{"compound": "B3 AlP", "system": "Ag_Al defect", "method": "DD-RSH-CAM", "zero-phonon line for electron capture in charge state 0 [eV]": 1.47, "relaxation energy for electron capture in charge state 0 [eV]": 0.18, "mean phonon energy ħω for electron capture at q = 0 [meV]": 42, "lower bound to the Huang-Rhys S factor for electron capture at a centre in charge state 0": 4.4, "classical barrier for nonradiative electron capture in the 0 charge state [eV]": 2.24, "peak photon energy emitted if electron capture by the 0 charge state is radiative [eV]": 1.28}
{"compound": "OH-terminated SiO2(101) (α-cristobalite, single silanols, 4.9 OH nm⁻²)", "system": "etch step (*O)2HfF2 + HF(g) + H2O(g) → (*O)HfF3 + *OH + H2O(g) (HF breaking the Hf-O back bond, with H2O as the proton's relay; once the site has reacted with 1 HF; Hf in place of the reacting Si atom; the site also has a dative bond to *OH), 1.63 nm² surface cell", "method": "r²SCAN+rVV10", "remark": "the path runs on past a lower adduct", "computed thin-slab band gap including surface states after the reaction step and removal of any gaseous product [eV]": 6.27}
{"compound": "elementary step AlHF* + * → AlH* + F* on NiAl(100) with Al termination", "method": "harmonic transition-state theory on r²SCAN+rVV10//rev-vdW-DF2", "remark": "the same calculation in rev-vdW-DF2 missed its lab check on barriers", "log10 of the forward rate coefficient in s⁻¹ at 200 °C": 6.6, "log10 of the forward rate coefficient in s⁻¹ at 300 °C": 7.5, "log10 of the forward rate coefficient in s⁻¹ at 400 °C": 8.2, "log10 of the reverse reaction rate per site in s⁻¹ at unit coverages and 300 °C": 5.0}
{"compound": "dissociative ionization of gaseous AsCl2(NiPr2) by electron impact to give AsCl2, rearranged NiPr2⁺ and 2 outgoing electrons", "method": "r²SCAN-D4//ωB97X-D3(BJ)", "remark": "not checked against measurements", "thermochemical reaction threshold ΔE(0 K) [eV]": 7.03}
{"compound": "pristine (111) facet of Al", "system": "ordered monolayer of the phosphonic acid C12H24F3O3P (R-PO(OH)2 → RPO3H* + ½ H2, R = 12,12,12-trifluorododecyl), areal density 4.15 nm⁻², 2-molecule supercell", "method": "BEEF-vdW on rev-vdW-DF2 geometries", "remark": "this kind of calculation missed its lab check; such changes were mostly too negative; a thicker slab binds a little more weakly", "work function change upon coating [eV]": -0.20}
{"compound": "Si(110):H (1 H per topmost Si)", "system": "ordered monolayer of the alkyne C8H6 (Si-H* + R-C≡CH → Si-CH=CHR*, R = phenyl), areal density 4.79 nm⁻², 2-molecule supercell", "method": "optB88-vdW on rev-vdW-DF2 geometries", "remark": "not checked against measurements", "reaction energy per molecule relative to the uncoated surface and gas-phase molecules (negative = favorable) [eV]": -2.57}
{"compound": "a-In–Ga–Zn–O with cation ratio In:Ga:Zn = 5:1:6", "system": "O atom (bonded to 2 In and 1 Zn; to 2 In and 2 Zn without the defect; 3.97 Å from the defect) at interstitial H (charge -1; as a hydroxyl; nearest metals Zn at 2.3 Å, In at 2.5 Å, Ga at 2.8 Å, In at 3.0 Å and Zn at 3.2 Å)", "method": "LAK on r²SCAN geometries", "remark": "such values missed their lab check; a learned potential made the glass; it may ionize in a larger cell; metals trap two of the electrons, and in HSE06 such forms are almost never as stable as charge +1; includes a lasting rearrangement of the glass", "electric quadrupole coupling constant C_Q of the O-17 nucleus [MHz]": 3.87}
{"compound": "PtAl2", "space_group": "Fm-3m", "system": "Pd migration by the vacancy mechanism, on Al's site, paired with a vacancy of Al", "method": "RPBE on r²SCAN geometries", "remark": "not checked against measurements", "vacancy–solute binding energy, positive for attraction [eV]": 0.54}